First-principles data

compound; case; functional; remark; result
model native oxide of Mo: a-MoO₃, 4.1 OH nm⁻²; reaction O-H* + Ru(EtCp)(NC4H4) → O-Ru(EtCp)* + pyrrole (Ru(EtCp)(NC4H4) = (ethylcyclopentadienyl)(pyrrolyl)ruthenium), 1.46 nm² surface unit cell, gas-phase pressure of 10 Pa; transition-state theory on rev-vdW-DF2//r2SCAN+rVV10; "this method missed its lab check on sticking probabilities; an upper limit; from a constrained structure, not a true saddle; one patch of a glass that a learned potential made; with estimated vibrations"; "Arrhenius activation energy for reaction from the adsorbed state (250 °C) 0.50 eV; log10 of the surface reaction rate constant relative to the adsorbed state, k in s⁻¹, T = 250 °C 7.9; log10 of the fraction of impinging molecules that react at 250 °C 0.0"
chlorinated m-HfO₂(1̄11) (2.3 terminal Cl/nm², 6.9 bridging Cl/nm²); reaction Cl* + Hf(OtBu)4 → OtBu* + HfCl(OtBu)3 (Hf(OtBu)4 = tetrakis(tert-butoxo)hafnium), 1.31 nm² surface unit cell, gas-phase pressure of 10 Pa; transition-state theory on optB88-vdW//r2SCAN+rVV10; "r2SCAN+rVV10 missed its lab check on sticking probabilities; a higher saddle may lie on the way; crowded by its periodic images; includes the strain of a crowded layer"; "Arrhenius activation energy for reaction from the adsorbed state (250 °C) 2.05 eV; log10 of the surface reaction rate constant relative to the adsorbed state, k in s⁻¹, T = 250 °C -11.1; log10 of the reverse rate constant in s⁻¹ at 250 °C -11.1; log10 of the fraction of impinging molecules that react at 250 °C -18.8"
clean Ru(0001); "reaction HfCl4 → HfCl3* + Cl* at a full inhibitor layer of (dimethylamino)dimethyl(3,3,3-trifluoropropyl)silane (bound by SiMe2(C2H4CF3)(NMe2) → SiC7H15NF3* + ½ H2; 1.9 per nm²), less one molecule per cell,, 1.57 nm² surface unit cell, gas-phase pressure of 10 Pa"; transition-state theory on r2SCAN+rVV10; "not checked against measurements; an unconfirmed saddle; the inhibitors move aside, over an unknown barrier; with estimated vibrations"; "Arrhenius activation energy for reaction from the adsorbed state (250 °C) 0.46 eV; log10 of the first-order pre-exponential factor for reaction of the adsorbed species in s⁻¹ at 250 °C 13.1; log10 of the surface reaction rate constant relative to the adsorbed state, k in s⁻¹, T = 250 °C 8.7; log10 of the reverse rate constant in s⁻¹ at 250 °C 8.9; log10 of the forward turnover frequency in s⁻¹ at 250 °C, neglecting the reverse reaction 4.1"
TiN (100), bare; "reaction C5HF6O2* + H2 → Hhfac + H* at a full inhibitor layer of hexafluoroacetylacetone (enol) (bound by Hhfac → C5HO2F6* + ½ H2; 2.8 per nm²), 1.78 nm² surface unit cell, gas-phase pressure of 10 Pa"; transition-state theory on optB88-vdW//r2SCAN+rVV10; "r2SCAN+rVV10 missed its lab check on layers' densities and losses; a higher saddle may lie on the way; an unconfirmed saddle; an upper limit; its electronic state is in doubt"; "Arrhenius activation energy for reaction from the adsorbed state (250 °C) 1.65 eV; log10 of the surface reaction rate constant relative to the adsorbed state, k in s⁻¹, T = 250 °C -3.8; log10 of the fraction of impinging molecules that react at 250 °C -22.8"